crystal  space group  functional  result
AuFr$_{3}$Si$_{4}$  Pmmn, no. 59  r²SCAN  number of 5d electrons per gold atom in filled states 9.7; DOS-weighted average of E − E$_{VBM}$ over occupied Au 5d states -4.38 eV; number of 3p electrons per silicon atom in filled states 3.0; DOS-weighted average of E − E$_{VBM}$ over occupied Si 3p states -2.26 eV
In$_{2}$Pd$_{2}$La  P2$_{1}$/m, no. 11  r²SCAN  number of 5s electrons per indium atom in filled states 1.2; In 5s-band center vs. E$_{F}$ (occupied states) -5.76 eV; number of 5p electrons per indium atom in filled states 2.0; In 5p-band center vs. E$_{F}$ (occupied states) -2.43 eV
La$_{4}$SiBiN  Cmcm, no. 63  r2SCAN+rVV10  number of 5d electrons per lanthanum atom in filled states 1.9; La 5d-band center vs. E$_{F}$ (occupied states) -2.18 eV; number of 4f electrons per lanthanum atom in filled states 0.2; La 4f-band center vs. E$_{F}$ (occupied states) -2.03 eV; number of 3p electrons per silicon atom in filled states 3.1; Si 3p-band center vs. E$_{F}$ (occupied states) -1.59 eV
SnNi$_{2}$Zr$_{2}$Sb  I$\bar{4}$2d, no. 122  r²SCAN  number of 5p electrons per tin atom in filled states 3.2; Sn 5p-band center vs. E$_{F}$ (occupied states) -3.59 eV; number of 5s electrons per antimony atom in filled states 1.5; Sb 5s-band center vs. E$_{F}$ (occupied states) -11.21 eV; number of 5p electrons per antimony atom in filled states 3.7; Sb 5p-band center vs. E$_{F}$ (occupied states) -4.58 eV
TlP2IO8  C2/m  r²SCAN  number of 5p electrons per iodine atom in filled states 2.1; DOS-weighted average of E − E$_{VBM}$ over occupied I 5p states -7.89 eV; number of 2p electrons per oxygen atom in filled states 4.9; DOS-weighted average of E − E$_{VBM}$ over occupied O 2p states -3.37 eV
Cs4K2CuSi2O8  P42/mnm  r2SCAN+U  number of 3p electrons per silicon atom in filled states 0.9; DOS-weighted average of E − E$_{VBM}$ over occupied Si 3p states -3.65 eV; number of 2p electrons per oxygen atom in filled states 5.2; DOS-weighted average of E − E$_{VBM}$ over occupied O 2p states -2.29 eV
La3Te2S2  C2/m  r2SCAN+rVV10  number of 5d electrons per lanthanum atom in filled states 1.9; number of 4f electrons per lanthanum atom in filled states 0.2; La 4f-band center vs. E$_{F}$ (occupied states) -3.02 eV; number of 5s electrons per tellurium atom in filled states 1.6; Te 5s-band center vs. E$_{F}$ (occupied states) -11.84 eV; number of 5p electrons per tellurium atom in filled states 4.5
ZnAg$_{2}$SiO$_{4}$  Pc, no. 7  r²SCAN  number of 4d electrons per silver atom in filled states 9.9; DOS-weighted average of E − E$_{VBM}$ over occupied Ag 4d states -1.64 eV; number of 3d electrons per zinc atom in filled states 9.9; DOS-weighted average of E − E$_{VBM}$ over occupied Zn 3d states -4.65 eV; number of 3p electrons per silicon atom in filled states 0.9; DOS-weighted average of E − E$_{VBM}$ over occupied Si 3p states -4.90 eV
La3NiZn3  Imm2  r²SCAN  number of 3d electrons per zinc atom in filled states 9.9; Zn 3d-band center vs. E$_{F}$ (occupied states) -7.32 eV
Mn2Si4O11  P-1  r2SCAN+U  number of 3d electrons per manganese atom in filled states 4.9; DOS-weighted average of E − E$_{VBM}$ over occupied Mn 3d states -3.20 eV; number of 3p electrons per silicon atom in filled states 0.9; DOS-weighted average of E − E$_{VBM}$ over occupied Si 3p states -4.85 eV; number of 2p electrons per oxygen atom in filled states 5.1; DOS-weighted average of E − E$_{VBM}$ over occupied O 2p states -3.08 eV
IrMg$_{2}$Si  P6$_{3}$/mmc, no. 194  r²SCAN  number of 5d electrons per iridium atom in filled states 8.4; Ir 5d-band center vs. E$_{F}$ (occupied states) -3.13 eV; number of 3p electrons per silicon atom in filled states 3.4; Si 3p-band center vs. E$_{F}$ (occupied states) -3.75 eV
CuAg8In2  C2/m  r²SCAN  number of 3d electrons per copper atom in filled states 9.8; Cu 3d-band center vs. E$_{F}$ (occupied states) -2.32 eV; number of 4d electrons per silver atom in filled states 9.8; Ag 4d-band center vs. E$_{F}$ (occupied states) -5.01 eV; number of 5s electrons per indium atom in filled states 1.4; In 5s-band center vs. E$_{F}$ (occupied states) -5.83 eV
PdCo$_{2}$V$_{2}$  P4/mbm, no. 127  r²SCAN  number of 3d electrons per vanadium atom in filled states 3.9; V 3d-band center vs. E$_{F}$ (occupied states) -2.43 eV; number of 3d electrons per cobalt atom in filled states 7.8; Co 3d-band center vs. E$_{F}$ (occupied states) -2.48 eV; number of 4d electrons per palladium atom in filled states 9.2; Pd 4d-band center vs. E$_{F}$ (occupied states) -3.76 eV
Sc2AgIn5  Pbam  r²SCAN  number of 5p electrons per indium atom in filled states 2.2; In 5p-band center vs. E$_{F}$ (occupied states) -3.23 eV
Mo$_{3}$Sr$_{2}$As$_{3}$  P$\bar{6}$m2, no. 187  r²SCAN  number of 4d electrons per molybdenum atom in filled states 5.2; Mo 4d-band center vs. E$_{F}$ (occupied states) -2.85 eV; number of 4s electrons per arsenic atom in filled states 1.7; As 4s-band center vs. E$_{F}$ (occupied states) -11.26 eV; number of 4p electrons per arsenic atom in filled states 4.2; As 4p-band center vs. E$_{F}$ (occupied states) -3.12 eV
Cr$_{2}$Al$_{16}$Y$_{7}$Ca$_{5}$Si$_{2}$O$_{48}$  P1, no. 1  r2SCAN+U  number of 3p electrons per silicon atom in filled states 0.9; DOS-weighted average of E − E$_{VBM}$ over occupied Si 3p states -4.67 eV; number of 2p electrons per oxygen atom in filled states 5.1; DOS-weighted average of E − E$_{VBM}$ over occupied O 2p states -2.54 eV
C$_{7}$H$_{10}$O$_{5}$  P2$_{1}$, no. 4  r2SCAN+rVV10  number of 2p electrons per carbon atom in filled states 2.5; DOS-weighted average of E − E$_{VBM}$ over occupied C 2p states -5.47 eV; number of 1s electrons per hydrogen atom in filled states 0.6; DOS-weighted average of E − E$_{VBM}$ over occupied H 1s states -5.60 eV; number of 2p electrons per oxygen atom in filled states 4.6; DOS-weighted average of E − E$_{VBM}$ over occupied O 2p states -3.92 eV
PuHg$_{2}$O$_{5}$  C2/c, no. 15  r²SCAN  number of 2p electrons per oxygen atom in filled states 4.6; DOS-weighted average of E − E$_{VBM}$ over occupied O 2p states -2.84 eV
C$_{17}$H$_{17}$BrO$_{5}$  P2$_{1}$, no. 4  r2SCAN+rVV10  number of 2p electrons per carbon atom in filled states 2.7; DOS-weighted average of E − E$_{VBM}$ over occupied C 2p states -4.82 eV; number of 1s electrons per hydrogen atom in filled states 0.7; DOS-weighted average of E − E$_{VBM}$ over occupied H 1s states -5.14 eV; number of 2p electrons per oxygen atom in filled states 4.5; DOS-weighted average of E − E$_{VBM}$ over occupied O 2p states -3.79 eV
Np$_{3}$AcRb$_{4}$O$_{12}$  C2/m, no. 12  r2SCAN+U  number of 6d electrons per neptunium atom in filled states 1.7; DOS-weighted average of E − E$_{VBM}$ over occupied Np 6d states -3.57 eV; number of 5f electrons per neptunium atom in filled states 3.6; DOS-weighted average of E − E$_{VBM}$ over occupied Np 5f states -1.88 eV; number of 2p electrons per oxygen atom in filled states 4.6; DOS-weighted average of E − E$_{VBM}$ over occupied O 2p states -2.60 eV
ScRh4Si2  Pnma  r²SCAN  number of 3d electrons per scandium atom in filled states 1.7; Sc 3d-band center vs. E$_{F}$ (occupied states) -2.73 eV; number of 4d electrons per rhodium atom in filled states 8.4; Rh 4d-band center vs. E$_{F}$ (occupied states) -3.00 eV; number of 3p electrons per silicon atom in filled states 2.7; Si 3p-band center vs. E$_{F}$ (occupied states) -4.51 eV
Ti2Mn3Sb2  R3m  r²SCAN  number of 5p electrons per antimony atom in filled states 4.0; Sb 5p-band center vs. E$_{F}$ (occupied states) -4.14 eV
Zn$_{3}$MoZr$_{4}$  P4/mmm, no. 123  r²SCAN  number of 4d electrons per zirconium atom in filled states 3.4; Zr 4d-band center vs. E$_{F}$ (occupied states) -1.63 eV; number of 4d electrons per molybdenum atom in filled states 5.5; Mo 4d-band center vs. E$_{F}$ (occupied states) -1.51 eV; number of 3d electrons per zinc atom in filled states 9.9; Zn 3d-band center vs. E$_{F}$ (occupied states) -7.17 eV
Pd$_{2}$MnTe$_{6}$  C2/m, no. 12  r2SCAN+rVV10  number of 5p electrons per tellurium atom in filled states 4.2; Te 5p-band center vs. E$_{F}$ (occupied states) -3.07 eV
UK$_{2}$CsF$_{6}$  R3, no. 146  r2SCAN+U  number of 5f electrons per uranium atom in filled states 3.2; DOS-weighted average of E − E$_{VBM}$ over occupied U 5f states -0.07 eV; number of 2p electrons per fluorine atom in filled states 5.6; DOS-weighted average of E − E$_{VBM}$ over occupied F 2p states -6.31 eV
Ga$_{2}$Co$_{3}$Y  P$\bar{6}$2m, no. 189  r²SCAN  number of 4p electrons per gallium atom in filled states 2.5; Ga 4p-band center vs. E$_{F}$ (occupied states) -3.25 eV
Al$_{8}$Cr$_{4}$Ce  I4/mmm, no. 139  r²SCAN  number of 5d electrons per cerium atom in filled states 2.5; Ce 5d-band center vs. E$_{F}$ (occupied states) -2.52 eV; number of 4f electrons per cerium atom in filled states 1.1; Ce 4f-band center vs. E$_{F}$ (occupied states) -0.27 eV; number of 3d electrons per chromium atom in filled states 5.1; Cr 3d-band center vs. E$_{F}$ (occupied states) -2.43 eV
K6FeS4  P63mc  r2SCAN+rVV10  number of 3p electrons per potassium atom in filled states 6.0; DOS-weighted average of E − E$_{VBM}$ over occupied K 3p states -15.16 eV; number of 3d electrons per iron atom in filled states 6.4; DOS-weighted average of E − E$_{VBM}$ over occupied Fe 3d states -3.31 eV; number of 3p electrons per sulfur atom in filled states 5.3; DOS-weighted average of E − E$_{VBM}$ over occupied S 3p states -2.87 eV
CaFr$_{2}$Te$_{2}$  Ibam, no. 72  r2SCAN+rVV10  number of 5s electrons per tellurium atom in filled states 1.9; DOS-weighted average of E − E$_{VBM}$ over occupied Te 5s states -9.42 eV; number of 5p electrons per tellurium atom in filled states 5.3; DOS-weighted average of E − E$_{VBM}$ over occupied Te 5p states -0.79 eV
Mo$_{2}$ThCsO$_{8}$Cl  P2$_{1}$/c, no. 14  r²SCAN  number of 4d electrons per molybdenum atom in filled states 3.4; DOS-weighted average of E − E$_{VBM}$ over occupied Mo 4d states -3.67 eV; number of 2p electrons per oxygen atom in filled states 4.7; DOS-weighted average of E − E$_{VBM}$ over occupied O 2p states -1.97 eV; number of 3p electrons per chlorine atom in filled states 5.6; DOS-weighted average of E − E$_{VBM}$ over occupied Cl 3p states -0.38 eV
InLa$_{4}$Si$_{3}$  Pmm2, no. 25  r²SCAN  number of 5d electrons per lanthanum atom in filled states 2.2; La 5d-band center vs. E$_{F}$ (occupied states) -1.72 eV; number of 4f electrons per lanthanum atom in filled states 0.1; La 4f-band center vs. E$_{F}$ (occupied states) -1.45 eV; number of 5s electrons per indium atom in filled states 1.1; In 5s-band center vs. E$_{F}$ (occupied states) -5.53 eV
CsScGeSe3  P21/m  r2SCAN+rVV10  number of 4p electrons per selenium atom in filled states 4.7; DOS-weighted average of E − E$_{VBM}$ over occupied Se 4p states -2.51 eV